DFT results

LaPtAuGa2 (#129) by r2SCAN -> superconducting Tc for a Coulomb pseudopotential of 0.10 2.8 K, superconducting Tc for a Coulomb pseudopotential of 0.16 1.4 K